Calculated properties

[transition-state theory on r2SCAN+rVV10] amorphous SiO2 with 4.1 OH/nm², tetrakis(dimethylamido)hafnium adsorbed on a full inhibitor layer of butyl(dimethylamino)dimethylsilane (bound by SiMe2(nBu)(NMe2) + H* → SiC6H15* + C2H7N; 2.1 per nm²), less one molecule per cell,, lateral cell area: 1.45 nm² (remark: not checked against measurements; one patch of a glass that a learned potential made; the slab has a lower form; with estimated vibrations): Arrhenius activation energy of molecular desorption at 250 °C = 1.01 eV, base-10 logarithm of the Arrhenius A factor for non-dissociative desorption in s⁻¹ at 250 °C = 19.1, log10 of the first-order rate constant for molecular desorption in s⁻¹ at 150 °C = 7.1, log10 of the first-order rate constant for molecular desorption in s⁻¹ at 250 °C = 9.4, log10 of the first-order rate constant for molecular desorption in s⁻¹ at 350 °C = 10.9